[DFT-PBEsol] InGaAlP3 [#4], neutral P-on-Ga antisite, vs. pure elements, 24 atoms/cell: formation energy E_f = 2.42 eV